Calculated properties

PBEsol on HSE06 geometries run on wurtzite zinc oxide (space group P63mc, No. 186), pair made of a Zn vacancy and a Li substitutional on Zn, charge -2, spin 1/2, about C1 symmetry, nucleus: Zn with 4 O at 1.93 to 1.99 Å, 3.48 Å from the atom with the most spin finished: eQV_zz/h (⁶⁷Zn) = -8.89 MHz, ∫(ρ↑ − ρ↓) dV over the atom's Voronoi cell = 0.002 electrons
r2SCAN on HSE06 geometries run on IGZO (InGaZnO4) (space group P2/m, No. 10), Cr substitutional on Ga, Ga and Zn ordered in rows, charge 0, spin 3/2, about Cs symmetry, nucleus: Zn with 4 O at 1.98 to 2.01 Å, 3.35 Å from the atom with the most spin, mean of 2 alike finished: eQV_zz/h (⁶⁷Zn) = -6.32 MHz, ∫(ρ↑ − ρ↓) dV over the atom's Voronoi cell = 0.004 electrons